DFT results

Sr₂OIBr [Ima2] by WC => formation energy -2.59 eV per atom
Ni₂AuCu [Cmmm] by WC => formation energy 0.15 eV per atom
ordered Ca₂NBr₀.₅I₀.₅ [R-3m] by BEEF-vdW => formation energy -1.40 eV per atom
Cd₂BiSbO₆ [R-3] by SevenNet-0 (machine-learned potential) => formation energy -1.27 eV per atom
In₂SbSe [P4/mmm] by RPA@r²SCAN => formation energy -0.32 eV per atom
HfCu₄Zn [F-43m] by PBEsol => formation energy -0.17 eV per atom
Y₂AuO₂ [I4/mmm] by OFR2 => formation energy -2.72 eV per atom
V₁₀NiPt [P-1] by HSE06 => formation energy -0.23 eV per atom
ordered Cs₀.₅K₀.₅H [R3m] by PBEsol => formation energy -0.18 eV per atom
PbZn₃Se₂Te₂ [Cm] by PET-OMAD-S (machine-learned potential) => formation energy -0.40 eV per atom
SrMgSi [P42/mmc] by LDA => formation energy -0.12 eV per atom
SrZrPbO₅ [P-1] by r2SCAN => formation energy -2.53 eV per atom
PbSnS2 [P21/m] by LDA (remark: doubtful: it includes the strain energy of another functional's geometry) => formation energy -0.56 eV per atom
LuTi₂Al₂Ga₂ [Imm2] by PBEsol => formation energy -0.49 eV per atom
ZrTi₂S₃Se₃ [P3m1] by r²SCAN+D3(BJ) => formation energy -1.49 eV per atom
Mo₄AlC₂As [P-6m2] by r2SCAN => formation energy -0.13 eV per atom
B₂CS [I-42d] by r2SCAN => formation energy -0.26 eV per atom
Cd₅ZnSe₄Te₂ [P3m1] by PBEsol => formation energy -0.48 eV per atom
CaTaNO₂ [P4mm] by r2SCAN => formation energy -2.61 eV per atom
Ni₂Ta₄S₇O₅ [Amm2] by PBEsol => formation energy -1.34 eV per atom
V₄CrMn [P4/mmm] by HSE06 => formation energy 0.24 eV per atom
Cs₂FBr [R-3m] by MS2 (remark: doubtful: it includes the strain energy of another functional's geometry) => formation energy -2.23 eV per atom
HgPbSe [P3m1] by PBEsol => formation energy -0.24 eV per atom
TlAlNAs [R3m] by rev-vdW-DF2 (remark: doubtful: it includes the strain energy of another functional's geometry) => formation energy -0.05 eV per atom